r2SCAN+rVV10 gives the band of the bend of SiH bonded to three Si (4 modes per cell) at the reacting site before the step SiH3* → SiH* + H2(g) (at two bonded surface atoms (Ge-SiH3 and Ge-H)) on otherwise H-saturated Si(110) surface (1.3 nm² cell) a lowest harmonic frequency in the band of 611 cm-1 and a ν̃_harm of the band's highest-wavenumber component of 652 cm-1.
PBE0-D3(BJ) on r2SCAN+rVV10 geometries gives the reaction La-O + HF → La-F + H-O of one molecule with one La-O bond in a-LaAlO<sub>3</sub> (lowest found in a search over such bonds) (remark: the same calculation in r2SCAN+rVV10 missed its lab check on reaction energies; a learned potential made the glass; the search is unsure in glasses with a metal; the attacked bond doesn't fully break) a reaction energy relative to the gas-phase molecule and the pristine glass (negative = exothermic) of -2.56 eV.
HSE06 ΔSCF on r2SCAN geometries predicts that an O atom (neighbours Ga at 1.88 Å (which has 4 O), In at 2.20 Å (5 O), In at 2.25 Å (6 O), In at 2.33 Å (5 O); 2.71 Å from the defect) at an O vacancy holding one H (charge +1; as H on metal; the missing O was bonded to 3 In; nearest metals In at 2.0 Å, In at 2.0 Å, In at 2.2 Å, Ga at 3.5 Å and Zn at 3.7 Å) in amorphous mixed oxide of indium, gallium and zinc in the atomic proportions 3:1:2 (remark: not checked against measurements; a learned potential made the glass; without the cell's charged background, about 0.2 eV higher per unit of positive charge) has an O 1s core-level shift (CLS) from the mean O binding energy in the pristine film of 0.75 eV.
optB88-vdW//rev-vdW-DF2 gives *CH<sub>3</sub>C(O)NC → *CH<sub>2</sub>C(O)NC + *H over Ru(10-15) (remark: not checked against measurements) a ΔE<sub>rxn</sub> (species adsorbed separately) of -0.17 eV.
HSE06+D3(BJ)//r2SCAN+rVV10 predicts that a supported Cu2 cluster on low-cristobalite SiO<sub>2</sub>(101) covered with OSiMe3 at 2.4 groups/nm² and OH at 2.4 groups/nm² (lowest form found, unreacted with the surface) (remark: the same calculation in r2SCAN+rVV10 missed its lab check; may include a change of the surface itself; an atom lies within the surface) has a cohesive energy per atom of the adsorbed cluster, including its bonding to the surface, vs. free atoms (positive = bound) of 1.59 eV.
r²SCAN predicts that Sn substituting for Ru at the Σ5 (310)[001] symmetric tilt grain boundary in RuAl with the CsCl structure (one solute atom per 0.84 nm²) (remark: not checked against measurements) has an energy change on moving the solute from a substitutional site in bulk RuAl to the most stable segregation site of -0.97 eV.
r2SCAN on r2SCAN+rVV10 geometries predicts that a C atom (in C3H9Si; bonded to 3 H and Si; one of 3 alike) of the adsorbed product of the step O-H* + SiMe3(NMe2) → O-SiMe3* + HNMe2 on amorphous HfO<sub>2</sub> bearing 6.7 OH groups per square nanometer (coverage 0.84 per nm²) (remark: one small patch, and a learned potential made the glass; the product may have lower forms) has an initial-state Bader charge of C (no core hole) of -0.74 e, a Q<sub>Bader</sub> of C (final state, incl. core-hole charge) of -1.38 e, an increase in the adsorbate's Bader electron population with the core hole (an overestimate of the charge transfer) of 0.09 and a spread of initial-state C 1s binding-energy shifts over like sites (maximum minus minimum) of 0.29 eV.
r2SCAN-D4//ωB97X-D3(BJ) predicts that the gas-phase dissociative ionization e⁻ + OSiMe3 → SiMe3⁺ + O + 2 e⁻ (parent molecule: trimethylsiloxyl radical) (remark: not checked against measurements) has a thermodynamic threshold energy at 0 K of 11.30 eV.
r²SCAN gives the Rh monovacancy on the Si termination of MnP-type RhSi(011) (ideal cut, lowest-energy termination) (remark: not checked against measurements; a lower path may exist) a Vineyard attempt frequency along [100] of 910 THz and a size of the imaginary frequency along the reaction coordinate at the transition state, migration along [100] of 1.7 THz.
TASK gives interstitial O near the interfaces of the HfO<sub>2</sub>/SiO<sub>2</sub>/Si(001) structure (0.6 Å into the Si from interface 1, the upper (001) face of Si against SiO2, bonded to 2 Si at charge 0, bonded to 2 Si at charge -2) (remark: one site in one model; one charge is only metastable; not converged with the cell's size; the same calculation in HSE06 missed its lab check) a trap energy E<sub>T</sub> − E<sub>V</sub> for the 0/-1 transition, referenced to the Si valence band of 4.53 eV and a trap energy E<sub>T</sub> − E<sub>V</sub> for the 0/-2 transition, referenced to the Si valence band of 2.46 eV.
r2SCAN+rVV10 gives antipolar orthorhombic (Pbca) HfO2 with Ca on 3.12% of the cation sites and compensating vacancies on 1.56% of the O sites (clamped to the polar phase's (111) plane at -3% biaxial strain, in its own lowest orientation, one quasi-random Hf31CaO63 cell) (remark: not checked against measurements) a calculated E<sub>g</sub> (counting any defect levels) of 4.33 eV.
r²SCAN gives polar orthorhombic HfO<sub>2</sub> (space group 29) with a cation-site Ce fraction of 6.25% ((001) film at 0% biaxial strain, one quasi-random Hf30Ce2O64 cell, single domain, axis 1 the long one and 3 along the polarization as counted from fluorite) (remark: not checked against measurements) a clamped-film piezoelectric coefficient d<sub>33</sub>,f along the film normal of -3.40 pm/V.